DFT results

MACE-MPA-0 (machine-learned potential) gives Ba4Zr3SnO12 in P4/mmm (under biaxial strain of +1% in the (001) plane) a softest optical mode frequency at q = 0 (negative if unstable) of 52.50 cm⁻¹.
Tersoff (force field) gives ordered Ge0.125Si0.875 in Pm (uniaxial strain ∥ [001]: +1.2%) a softest optical mode frequency at q = 0 (negative if unstable) of 136.7 cm⁻¹.
DFT (PBEsol) predicts that HgZnSSe in R3m (-2.4% uniaxial strain along [0001]) has a softest optical mode frequency at q = 0 (negative if unstable) of 29.30 cm⁻¹.
DFT (PBEsol) gives K2BiSbS4 in C2/m a softest optical mode frequency at q = 0 (negative if unstable) of 32.16 cm⁻¹.
MACE-MPA-0+D3(BJ) (machine-learned potential) gives Al3TaO7 in Cmmm a softest optical mode frequency at q = 0 (negative if unstable) of -330.8 cm⁻¹.
DFT (PBEsol) gives CdZnS2 in P3m1 a softest optical mode frequency at q = 0 (negative if unstable) of 49.16 cm⁻¹.
DFT (PBEsol) gives Ga3SbN4 in P-43m a softest optical mode frequency at q = 0 (negative if unstable) of 105.5 cm⁻¹.
PET-OMat-S (machine-learned potential) predicts that MoCoSi in F-43m has a softest optical mode frequency at q = 0 (negative if unstable) of 256.7 cm⁻¹.